First-principles data

| Formula | Symmetry | System | Functional | Remark | Result |
|---|---|---|---|---|---|
| Ba3Zr2PbO9 | P-3m1 | -0.75% biaxial strain in the (0001) plane | r2SCAN | - | strain energy 1.526 meV atom⁻¹; average in-plane stress (σ_xx + σ_yy)/2 (tensile > 0) -2.175 GPa |
| 4H-SnS2 | P63mc | -2.4% uniaxial strain along [11-20] | r2SCAN+D3(BJ) | - | strain energy 5.599 meV atom⁻¹; σ_uniaxial (tensile > 0) -3.271 GPa |
| rock-salt GaTe | - | [001]–[110] shear strain: +6.75% | PBEsol | doubtful | strain energy 6.971 meV atom⁻¹ |
| CuHg2InSe4 | I-4 | +0.5% biaxial strain in the (001) plane | SevenNet-0 (machine-learned potential) | - | strain energy 0.161 meV atom⁻¹; average in-plane stress (σ_xx + σ_yy)/2 (tensile > 0) 0.184 GPa |
| Ru5Si4Ta | P4/mmm | (110) plane strained biaxially by +1.5% | r2SCAN | doubtful | strain energy 6.803 meV atom⁻¹ |
| 4H-Ag | P63/mmc | +2% biaxial strain in the (0001) plane | PBEsol | doubtful | strain energy 7.678 meV atom⁻¹ |
| wurtzite MgSe | - | (10-10) plane strained biaxially by +1.2% | PET-MAD-S 1.6 (machine-learned potential) | - | strain energy 1.732 meV atom⁻¹; average in-plane stress (σ_xx + σ_yy)/2 (tensile > 0) 0.859 GPa |
| ordered Hf0.2Zr0.8S0.6Se1.4 | P3m1 | ε_[11-20] = +1%, uniaxial | CHGNet 0.3.0+D3(BJ) (machine-learned potential) | - | strain energy 0.276 meV atom⁻¹; σ_uniaxial (tensile > 0) 0.418 GPa |
| MgBi2O6 | P42/mnm | +1% biaxial strain in the (001) plane | r2SCAN+SOC | - | strain energy 1.708 meV atom⁻¹; average in-plane stress (σ_xx + σ_yy)/2 (tensile > 0) 2.131 GPa |
| CdSnO3 | P21/m | -0.75% uniaxial strain along [010] | PBEsol | - | strain energy 0.441 meV atom⁻¹; σ_uniaxial (tensile > 0) -1.257 GPa |
| Al6N5P | P31m | (0001) plane strained biaxially by -1.2% | PET-OMAD-S (machine-learned potential) | - | strain energy 4.016 meV atom⁻¹; average in-plane stress (σ_xx + σ_yy)/2 (tensile > 0) -4.678 GPa |
| B1 CCr | - | (110) plane strained biaxially by +0.8% | LDA | doubtful | strain energy 1.875 meV atom⁻¹; average in-plane stress (σ_xx + σ_yy)/2 (tensile > 0) 4.925 GPa |
| rhombohedral BiAlO3 | R3c | +2.4% biaxial strain in the (11-20) plane | TM | - | strain energy 10.35 meV atom⁻¹; average in-plane stress (σ_xx + σ_yy)/2 (tensile > 0) 6.393 GPa |
| BCuS2 | I-42d | (100) plane strained biaxially by +1.5% | PET-OMAD-S (machine-learned potential) | - | strain energy 3.329 meV atom⁻¹; average in-plane stress (σ_xx + σ_yy)/2 (tensile > 0) 2.585 GPa |
| ordered Cd0.5Hg0.5Se0.5Te0.5 | R3m | (0001) plane strained biaxially by +1% | SevenNet-l3i5+D3(BJ) (machine-learned potential) | - | strain energy 1.385 meV atom⁻¹; average in-plane stress (σ_xx + σ_yy)/2 (tensile > 0) 0.691 GPa |
| KSSeTl | Ima2 | ε_[010] = +1.5%, uniaxial | r2SCAN | - | strain energy 0.671 meV atom⁻¹; σ_uniaxial (tensile > 0) 0.503 GPa |